Simulation summary

H4 Li4 Rh1 (I4/m), N incorporated on the H sublattice (N_H), substituted fraction x = 1/16 by PBEsol -> near-Fermi-level density of states (DOS, window half-width ≈ 0.4 eV) 0.135 states/eV per atom
O1 Si1 Zr1 (P4/nmm), neutral Si monovacancy (V_Si), periodic cell with 24 atoms by PBE -> near-Fermi-level density of states (DOS, window half-width ≈ 0.4 eV) 0.303 states/eV per atom
SnPtTe4 (P2/m) by rev-vdW-DF2 -> near-Fermi-level density of states (DOS, window half-width ≈ 0.4 eV) 0.406 states/eV per atom
Al2 As1 Ga2 N3 (P3m1), neutral Ga on the As site (Ga_As), periodic cell with 32 atoms by PBE -> near-Fermi-level density of states (DOS, window half-width ≈ 0.4 eV) 0.113 states/eV per atom
Au2 Cu1 Sn3 (P63/mcm), Ag incorporated on the Cu sublattice (Ag_Cu), with 25% silver by PBE -> near-Fermi-level density of states (DOS, window half-width ≈ 0.4 eV) 0.357 states/eV per atom
Mo1 Nb1 Se3 Te1 (P3m1) by LDA (remark: doubtful: the average over energy may be far from the value at the Fermi level itself, and can even change the other way) -> near-Fermi-level density of states (DOS, window half-width ≈ 0.4 eV) 0.460 states/eV per atom
rutile chromium dioxide, Sc incorporated on the Cr sublattice (Sc_Cr), substituted fraction x = 1/8 by PBEsol -> near-Fermi-level density of states (DOS, window half-width ≈ 0.4 eV) 0.364 states/eV per atom, total magnetic moment per cell 13 μ_B, largest on-site spin moment 1.697 μ_B
Al1 Re2 (I4/mmm), neutral Al monovacancy (V_Al), periodic cell with 27 atoms by PBE -> near-Fermi-level density of states (DOS, window half-width ≈ 0.4 eV) 0.469 states/eV per atom
Se4 Sn1 Ti1 (P-3m1), Sb incorporated on the Se sublattice (Sb_Se) (next to 3 Ti), substituted fraction x = 1/16 by PBE+D3(BJ) -> near-Fermi-level density of states (DOS, window half-width ≈ 0.4 eV) 0.338 states/eV per atom
tungsten mononitride (P63/mmc) by PW91 -> near-Fermi-level density of states (DOS, window half-width ≈ 0.4 eV) 0.355 states/eV per atom
Ba2HfRuO6 (P4/mmm) by PBEsol (remark: not the ground state) -> near-Fermi-level density of states (DOS, window half-width ≈ 0.4 eV) 0.361 states/eV per atom, spin polarization near the Fermi level -2.12 %, largest on-site spin moment 0.903 μ_B
Nb1 O3 Ta1 (Cm), neutral O monovacancy (V_O) (next to 1 Nb and 2 Ta), periodic cell with 30 atoms by PBEsol (remark: doubtful: the average over energy may be far from the value at the Fermi level itself, and can even change the other way) -> near-Fermi-level density of states (DOS, window half-width ≈ 0.4 eV) 0.276 states/eV per atom
As1 Cl1 Fe2, Te incorporated on the Cl sublattice (Te_Cl) in a sheet, with 11.1% tellurium by PBEsol -> near-Fermi-level density of states (DOS, window half-width ≈ 0.4 eV) 0.589 states/eV per atom, spin polarization near the Fermi level 13.24 %, total magnetic moment per cell 40.21 μ_B, largest on-site spin moment 2.329 μ_B
ordered ZrAs1.25P0.75 (Pm), Sb incorporated on the As sublattice (Sb_As) (site 3 of 5), with 10% antimony by PW91 -> near-Fermi-level density of states (DOS, window half-width ≈ 0.4 eV) 0.185 states/eV per atom
TiCoSi (P-62m), Ge substituting for Si (next to 6 Co and 3 Ti), 11.1% Ge by PBE+rVV10L -> near-Fermi-level density of states (DOS, window half-width ≈ 0.4 eV) 0.737 states/eV per atom
ordered PtGe0.5Si0.5 (Pmn21), Ga incorporated on the Ge sublattice (Ga_Ge), with 25% gallium by SCAN -> near-Fermi-level density of states (DOS, window half-width ≈ 0.4 eV) 0.222 states/eV per atom
Mo2 S8 Ti1 W1 (P-6m2) by GFN1-xTB (tight binding) -> near-Fermi-level density of states (DOS, window half-width ≈ 0.4 eV) 0.198 states/eV per atom
C1 N3 Nb1 Ti3 (R3m), neutral Ti on the Nb site (Ti_Nb), periodic cell with 32 atoms by PBEsol -> near-Fermi-level density of states (DOS, window half-width ≈ 0.4 eV) 0.380 states/eV per atom
ZrTa2C3 (P-3m1) by LDA -> near-Fermi-level density of states (DOS, window half-width ≈ 0.4 eV) 0.291 states/eV per atom
Cs1 Hg2 (Fd-3m), neutral Hg self-interstitial (Hg_i), periodic cell with 24 atoms by PBE (remark: doubtful) -> near-Fermi-level density of states (DOS, window half-width ≈ 0.4 eV) 0.656 states/eV per atom
A15 Nb3Ga (Pm-3n) by r2SCAN -> near-Fermi-level density of states (DOS, window half-width ≈ 0.4 eV) 1.211 states/eV per atom
Al3 Ga3 N5 P1 (P3m1), Si incorporated on the Ga sublattice (Si_Ga) (site 2 of 3), substituted fraction x = 1/9 by PBE -> near-Fermi-level density of states (DOS, window half-width ≈ 0.4 eV) 0.124 states/eV per atom
Mo1 Nb1 S2 Se2 (P-6m2), Fe incorporated on the Mo sublattice (Fe_Mo), substituted fraction x = 1/4 by LDA -> near-Fermi-level density of states (DOS, window half-width ≈ 0.4 eV) 0.509 states/eV per atom, spin polarization near the Fermi level 14.05 %, total magnetic moment per cell 1.165 μ_B, largest on-site spin moment 1.120 μ_B
ordered Hf0.5Ti0.5N (P1), neutral Hf monovacancy (V_Hf) (site 3 of 3), periodic cell with 24 atoms by PBE -> near-Fermi-level density of states (DOS, window half-width ≈ 0.4 eV) 0.341 states/eV per atom
ordered W0.75Mo0.25Si2 (P2/m) by LAK -> near-Fermi-level density of states (DOS, window half-width ≈ 0.4 eV) 0.092 states/eV per atom
hafnium ditelluride (P-3m1) by PBE -> near-Fermi-level density of states (DOS, window half-width ≈ 0.4 eV) 0.260 states/eV per atom
Fe2 Ni3 (R-3m) by PBE -> near-Fermi-level density of states (DOS, window half-width ≈ 0.4 eV) 1.225 states/eV per atom, spin polarization near the Fermi level -49.32 %, largest on-site spin moment 2.551 μ_B
ordered Sn1.5Si0.5GeC (Cmm2) by r2SCAN -> near-Fermi-level density of states (DOS, window half-width ≈ 0.4 eV) 0.239 states/eV per atom, highest zone-center phonon frequency of the computed cell 682.4 1/cm
ordered Hf0.25Ti0.75Si2 (C2), Zn incorporated on the Si sublattice (Zn_Si) (next to 2 Hf, 6 Si and 4 Ti), substituted fraction x = 1/24 by PBE -> near-Fermi-level density of states (DOS, window half-width ≈ 0.4 eV) 0.257 states/eV per atom
C1 Mo1 Si1 W1 (P3m1) by PBEsol -> near-Fermi-level density of states (DOS, window half-width ≈ 0.4 eV) 0.427 states/eV per atom
C1 Re2 (P63/mmc) by r2SCAN -> near-Fermi-level density of states (DOS, window half-width ≈ 0.4 eV) 0.250 states/eV per atom
Al3 La1 Mg2 (P6/mmm) by PBE -> near-Fermi-level density of states (DOS, window half-width ≈ 0.4 eV) 0.448 states/eV per atom